First-principles data

With r2SCAN+rVV10, we obtain for a free-standing (011) slab of monoclinic (P21/c) HfO₂ with 7 cation layers (bare) (remark: not checked against measurements) a mean metal–ligand bond distance ⟨d⟩ in metal layer 1 numbered from the termination with the higher vacuum level of 2.049 Å, a mean metal–ligand bond distance ⟨d⟩ in metal layer 2 numbered from the termination with the higher vacuum level of 2.106 Å, a mean metal–ligand bond distance ⟨d⟩ in metal layer 3 numbered from the termination with the higher vacuum level of 2.126 Å, a mean metal–ligand bond distance ⟨d⟩ in metal layer 4 numbered from the termination with the higher vacuum level of 2.128 Å, a mean metal–ligand bond distance ⟨d⟩ in metal layer 5 numbered from the termination with the higher vacuum level of 2.123 Å and a mean metal–ligand bond distance ⟨d⟩ in metal layer 6 numbered from the termination with the higher vacuum level of 2.119 Å.
With r²SCAN, we obtain for silver at an interstitial site (Agᵢ) in beta-Si₃N₄ (net spin 1 μB at charge -2 and 0 μB at charge -3) (remark: one charge is never the lowest (negative U); such values missed their lab check) a luminescence band width at 0 K for capture of a hole by the defect with charge -3 of 0.57 eV.